tetragonal VRuPt2 (space group P4/mmm) / r2SCAN meta-GGA / J_s: 0.086 T / spin polarization at the Fermi level: 26 %
tetragonal CuMoTeO6 (space group P-421m) / r2SCAN+U+rVV10 / J_s: 0.10 T
rhombohedral ZnCr(BO3)2 (space group R-3) / r2SCAN+U / J_s: 0.26 T
rhombohedral MnGe6Se8 (space group R-3) / r2SCAN+rVV10 / J_s: 0.095 T
tetragonal Ti2CrRu (space group P4/mmm) / r2SCAN meta-GGA / J_s: 0.34 T / spin polarization at the Fermi level: -79 %
cubic CrMnCoSi (space group F-43m) / r2SCAN meta-GGA / J_s: 0.52 T / spin polarization at the Fermi level: 100 %
tetragonal VMn2Zn (space group P4/mmm) / r2SCAN meta-GGA / J_s: 0.79 T / spin polarization at the Fermi level: -28 %
CrPd14As (space group Amm2) / r2SCAN meta-GGA / J_s: 0.11 T / spin polarization at the Fermi level: 29 %
Rb2NaCu2Cl6 (space group C2/m) / r2SCAN+U+rVV10 / J_s: 0.039 T / spin polarization at the Fermi level: -100 %
orthorhombic CeFe2GeN (space group Cmcm) / r2SCAN meta-GGA / J_s: 0.14 T / spin polarization at the Fermi level: 43 %
cubic TaFe4Ru (space group F-43m) / r2SCAN meta-GGA / J_s: 1.64 T / spin polarization at the Fermi level: -37 %
orthorhombic ZnNiSnO(PO4)2 (space group Pnma) / r2SCAN+U / J_s: 0.14 T